First-principles data

## TaTiV5Pd [Immm]
PET-OMat-S (machine-learned potential) results
formation energy: -0.02 eV/atom

## Cd2Hg4S3Se3 [P3m1], +2.4% biaxial strain in the (0001) plane
PET-OMat-S (machine-learned potential) results
energy relative to the unstrained cell: 8.032 meV/atom
mean in-plane stress, positive in tension: 1.834 GPa

## Pt2ZrTeSe5 [Cm]
HSEsol results
volume: 24.4 Å³/atom

## Na2SiSe3 [Cmc21]
SevenNet-0 (machine-learned potential) results
bulk modulus: 21 GPa